Computed values

the surface reaction H2O* + F* ⟶ HF* + OH* on the Mo(110) slab was studied in harmonic transition-state theory on RPBE//rev-vdW-DF2, where its log10 of the forward rate constant in s⁻¹ (200 °C, per site at unit coverages) equals 8.1, its log10 of the forward rate constant in s⁻¹ (300 °C, per site at unit coverages) equals 8.9, its log10 of the forward rate constant in s⁻¹ (400 °C, per site at unit coverages) equals 9.5 and its log10 of the backward rate constant in s⁻¹ (300 °C, per site at unit coverages) equals 11.0.
the reaction CH3C(NH)NH2* → CH3C(N)NH2* + H* on Al/Co-terminated CoAl(110) was studied in harmonic transition-state theory on optB88-vdW//rev-vdW-DF2 (remark: the same calculation in rev-vdW-DF2 missed its lab check on barriers), where its log10 of the forward rate constant in s⁻¹ (200 °C) equals 9.7, its log10 of the forward rate constant in s⁻¹ (300 °C) equals 10.3, its log10 of the forward rate constant in s⁻¹ (400 °C) equals 10.8, its log10 of the backward rate constant in s⁻¹ (300 °C, per site at unit coverages) equals 0.9 and its log10 of the reaction probability per collision from the gas (300 °C) equals 0.0.
Within harmonic transition-state theory on optB88-vdW//rev-vdW-DF2, decomposition of adsorbed CCHCHCCHC to adsorbed CCHCHC and adsorbed CHC on the Ru(0001) surface (remark: the same calculation in rev-vdW-DF2 missed its lab check on barriers) is found to have a log10 of the forward rate constant in s⁻¹ (200 °C) of 1.7, a log10 of the forward rate constant in s⁻¹ (300 °C) of 3.8, a log10 of the forward rate constant in s⁻¹ (400 °C) of 5.3 and a log10 of the backward rate constant in s⁻¹ (300 °C, per site at unit coverages) of 2.9.
Al(C2H5)2F* ⟶ Al(C2H5)2* + F* at the Al-terminated (110) facet of γ-phase TiAl was studied in harmonic transition-state theory on RPBE//rev-vdW-DF2 (remark: a reactant or product has no intact minimum), where its log10 of the forward rate constant in s⁻¹ (200 °C) equals 8.5, its log10 of the forward rate constant in s⁻¹ (300 °C) equals 9.3, its log10 of the forward rate constant in s⁻¹ (400 °C) equals 9.9 and its log10 of the reaction probability per collision from the gas (300 °C) equals -4.5.